Simulation summary

monoclinic ZrO2 (space group P21/c), silicon-gallium pair (SiZr–GaZr), charge 0, spin 1/2, about C1 symmetry, nucleus: O with 1 Si at 1.66 Å and 2 Zr at 2.22 to 2.80 Å, 2.13 Å from the atom with the most spin
functional: HSE06
remark: a lower, rearranged state exists
Fermi contact hyperfine coupling a_iso of ¹⁷O: -73.0 MHz
anisotropic ¹⁷O hyperfine coupling constant b (A∥ = a + 2b): -62.8 MHz
¹⁷O quadrupolar coupling constant C_Q: 5.83 MHz
nuclear quadrupole coupling asymmetry η: 0.40
net unpaired spin inside the atomic Voronoi polyhedron: 0.376 electrons
local s-channel spin population (PAW-sphere projection): 0.011 electrons

monoclinic HfO2 (space group P21/c), tantalum-aluminum pair (TaHf–AlHf), charge -1, spin 1/2, about C1 symmetry, nucleus: O with 1 Ta at 2.03 Å and 2 Hf at 2.08 to 2.09 Å, 2.03 Å from the atom with the most spin
functional: PBEsol on HSE06 geometries
Fermi contact hyperfine coupling a_iso of ¹⁷O: 3.64 MHz
anisotropic ¹⁷O hyperfine coupling constant b (A∥ = a + 2b): -3.99 MHz
¹⁷O quadrupolar coupling constant C_Q: 2.31 MHz
net unpaired spin inside the atomic Voronoi polyhedron: 0.048 electrons

theta-Al2O3 (space group C2/m), silicon-silicon pair (SiAl–SiAl), charge +1, spin 1/2, on the Al site with 4 O at a mean 1.77 Å and the Al site with 4 O at a mean 1.77 Å, about Cs symmetry, nucleus: O with 3 Al at 1.75 to 1.86 Å, 3.1 Å from the atom with the most spin
functional: HSE06
remark: this charge is never the stable one
Fermi contact hyperfine coupling a_iso of ¹⁷O: -22.1 MHz
anisotropic ¹⁷O hyperfine coupling constant b (A∥ = a + 2b): -3.45 MHz
¹⁷O quadrupolar coupling constant C_Q: 3.33 MHz
nuclear quadrupole coupling asymmetry η: 0.13
net unpaired spin inside the atomic Voronoi polyhedron: 0.039 electrons
local s-channel spin population (PAW-sphere projection): 0.002 electrons

HfZrO4 (space group Pc), vacancy-lanthanum pair (VO–LaZr), polar orthorhombic phase, Hf and Zr in alternate (001) planes, charge 0, spin 1/2, on the O site with 1 Hf and 2 Zr at a mean 2.11 Å, about C1 symmetry, nucleus: O with 2 Zr at 2.11 to 2.34 Å and 2 Hf at 2.16 to 2.20 Å, 2.2 Å from the atom with the most spin
functional: r²SCAN on HSE06 geometries
remark: in a test radical the isotropic part was over 25% off the all-electron value
Fermi contact hyperfine coupling a_iso of ¹⁷O: -17.8 MHz
anisotropic ¹⁷O hyperfine coupling constant b (A∥ = a + 2b): -5.60 MHz

monoclinic Ga2O3, gallium-site lead (PbGa), charge 0, spin 1/2, on the Ga site with 6 O at a mean 2.00 Å, about Cs symmetry, nucleus: O with 3 Ga at 1.87 to 2.07 Å and 1 Pb at 2.28 Å, 2.28 Å from the atom with the most spin
functional: DD-PBE0 on HSE06 geometries
remark: this charge is never the stable one
Fermi contact hyperfine coupling a_iso of ¹⁷O: -57.4 MHz
anisotropic ¹⁷O hyperfine coupling constant b (A∥ = a + 2b): -14.3 MHz
¹⁷O quadrupolar coupling constant C_Q: -2.63 MHz
net unpaired spin inside the atomic Voronoi polyhedron: 0.085 electrons